Computed values

| crystal | symmetry | case | measured | functional | remark | result |
|---|---|---|---|---|---|---|
| In3Se2 | C2/m | - | - | vdW-DF-cx | - | density of states within about 0.4 eV of the Fermi energy 0.272 states/eV per atom |
| CaLaNi2As2 | P-3m1 | - | - | PET-OMat-S (machine-learned potential) | without LO-TO splitting | maximum zone-center phonon frequency (no LO-TO splitting) 238 1/cm |
| ScNbMoGa | P4mm | -0.5% biaxial strain in the (110) plane | - | HISS | without LO-TO splitting | maximum zone-center phonon frequency (no LO-TO splitting) 296 1/cm |
| B3 aluminium phosphide | - | biaxial ε∥ = +3%, (111) plane | unstrained AlP (zincblende, F-43m): refractive index = 3 (298 K) | HSE06+BSE | - | index of refraction n at a wavelength of 589 nm accounting for electron-hole attraction 3.193 |
| magnesium carbodiimide (MgCN2) | I-42d, no. 122 | - | - | GGA-PBEsol | - | lowest ω_opt(Γ) (< 0 if imaginary) 78.31 1/cm |
| trichloroborane (BCl3) | P63/m, no. 176 | under 2 GPa | - | r2SCAN+D3(BJ) | without LO-TO splitting | maximum zone-center phonon frequency (no LO-TO splitting) 934 1/cm |
| AgTi | Pmma, no. 51 | biaxial ε∥ = +2.4%, (010) plane | - | HSE03 | - | density of states within about 0.2 eV of the Fermi energy 0.664 states/eV per atom; DOS spin polarization near EF -3.54 %; maximum atom-resolved spin moment 1.292 μB; mean in-plane stress σ∥ (positive = tensile) 4.074 GPa |
| Ni2ReTi3 | P4/mmm, no. 123 | - | - | MACE-MPA-0 (machine-learned potential) | - | K0 152 GPa |